{"formula": "GaSb3STe2Se3", "sg": "Cm", "xc": "PBE+D3(BJ)", "formation energy per atom [eV/atom]": -0.20}
{"formula": "intermetallic Fe2Co3Ga", "sg": "P4/mmm", "case": "+1.5% (100) biaxial strain", "xc": "PET-OMat-S (machine-learned potential)", "strain energy [meV/atom]": 3.333, "direction-averaged in-plane stress σ_ip (positive for tension) [GPa]": 3.038}
{"formula": "wurtzite MgTe", "experiment": "band gap 3.49 eV (β, wurtzite, direct)", "xc": "PBE", "calculated direct band gap [eV]": 2.514}
{"formula": "intermetallic ZrTaAl2", "sg": "P4/mmm", "xc": "PBE", "mass per unit volume [g/cc]": 7.527, "average nearest-neighbor distance ⟨d_NN⟩ [Å]": 2.940, "lattice constant a [Å]": 4.158, "c [Å]": 4.162, "average Al-site bond length (12 nearest neighbors) [Å]": 2.941}